Calculated properties

Within transition-state theory on PBEsol with r2SCAN+rVV10's prefactor, a single ruthenium adatom on Cu(100) whose surface layer is a quarter Ni (remark: not checked against measurements; the added element's arrangement is assumed) is found to have a jump rate per path along the easiest diffusion direction at 25 °C of 4.5e-10 s⁻¹, a jump rate per path along the easiest diffusion direction at 100 °C of 1.2e-05 s⁻¹, a jump rate per path along the easiest diffusion direction at 250 °C of 1.3 s⁻¹ and a jump rate per path along the easiest diffusion direction at 400 °C of 780 s⁻¹.
neutral aqueous hydrolysis of Ge(OH)3–SnH3 (a cluster mimicking GeSn) at the Ge–Sn bond (extra explicit H2O: 3, medium: pure water, mechanism: associative) was studied in PBE0-D3(BJ)/SMD//B3LYP-D4 (remark: this method missed its lab check), where its Gibbs energy of activation at 25 °C taken as the largest increase from the reactants or any preceding minimum equals 126.8 kJ/mol and its log10 of the Eyring rate constant per bond (s⁻¹) in pure water at 25 °C equals -9.4.
I in place of one Ta atom 0.8 Å below the Si-terminated TaSi2(10-12) surface (I relaxes off the site) was studied in rev-vdW-DF2 (remark: this method missed its lab check on pure metals; a host atom moved far off its site; reference state: metastable, as a structure with a displaced host atom lies lower), where its seg. energy (ref. like site at depth 4.2 Å, negative favors this site) equals -5.79 eV.
A C atom (in C6H19HfInN3O2; bonded to 3 H and N; 1.3 Å above the adsorbate-free surface's top heavy atom) of the adsorbed product of the step In-O-H* + Hf(NMe2)4 → In-O-Hf(NMe2)3* + HNMe2 (earlier: InMe3 binds at O-H and loses Me as CH4, then H2O replaces the grafted group's Me with OH, releasing CH4 (twice)) on α-cristobalite SiO2(101) with 4.9 single silanols per nm² (coverage 0.61 per nm²) was studied in PBEsol ΔSCF on r2SCAN+rVV10 geometries (remark: its lab check passed, but had no case like this; the product may have lower forms), where its C 1s XPS binding energy referred to the vacuum level of the surface before adsorption and calibrated to a single measured peak equals 290.83 eV.